Simulation summary

## Zn<sub>3</sub>Ir<sub>6</sub>Mo<sub>2</sub>Cr [Cmmm, orthorhombic]
DFT-HSE06 results
energy of formation: -0.22 eV per atom

## Zn<sub>3</sub>MgHg<sub>2</sub>S<sub>4</sub>Se<sub>2</sub> [Pm, monoclinic]
DFT-PBEsol results
energy of formation: -0.64 eV per atom

## Y2O2BrI [P4mm]
DFT (LDA) results
energy of formation: -3.25 eV per atom

## Ru<sub>2</sub>LaSiAs [I4mm, tetragonal]
BLYP results
energy of formation: -0.74 eV per atom

## In4SbP3 [Cm]
r2SCAN+D4 results
energy of formation: -0.28 eV per atom

## AgAu<sub>2</sub>SrGe [Imm2, orthorhombic]
DFT (LDA) results
remark: doubtful: it includes the strain energy of another functional's geometry
energy of formation: -0.38 eV per atom

## AlScInN<sub>3</sub> [C2/m, monoclinic]
DFT (LDA) results
remark: doubtful: it includes the strain energy of another functional's geometry
energy of formation: -1.41 eV per atom

## BaYAu2 [P4/mmm]
DFT-r2SCAN results
energy of formation: -0.82 eV per atom

## ordered Sn<sub>0.5</sub>Ge<sub>0.5</sub>Te<sub>2</sub> [P-42c, tetragonal]
PET-MAD-S 1.6 (machine-learned potential) results
energy of formation: -0.09 eV per atom

## GaSnNaF<sub>6</sub> [P312, trigonal]
RPA@r2SCAN results
energy of formation: -2.67 eV per atom

## CuW [Pmmn, orthorhombic]
DFT-PBEsol results
energy of formation: 0.32 eV per atom

## Bi<sub>2</sub>ZrSrO<sub>8</sub> [C2/m, monoclinic]
DFT-PBEsol results
remark: doubtful: it relaxed to a cell whose proportions differ from the given one's by over 8%
energy of formation: -1.84 eV per atom

## Al<sub>2</sub>Se<sub>2</sub>S [Cm, monoclinic]
HSE06+D3(BJ) results
energy of formation: -1.08 eV per atom

## Al<sub>3</sub>CoPt<sub>2</sub>Ti<sub>3</sub> [P-62m, hexagonal]
DFT (LDA) results
energy of formation: -0.82 eV per atom

## NbAgAu [P63/mmc]
MACE-MPA-0 (machine-learned potential) results
energy of formation: 0.05 eV per atom

## CuKS [Cmcm, orthorhombic]
N12 results
energy of formation: -0.62 eV per atom